DFT results

According to r2SCAN, an O vacancy near the interface of SiO2 on 4H-SiC(1-100) (2.0 Å into the amorphous SiO2 from interface 1, at a site bonded to 2 Si, Fermi level at the VBM of 4H-SiC, against O2 molecules) (remark: one site in one model; a nearby site is lower; a lower state of another sort isn't counted; not checked against measurements) has a formation energy for a defect charge of 0 of 5.32 eV and a formation energy for a defect charge of -2 of 12.06 eV.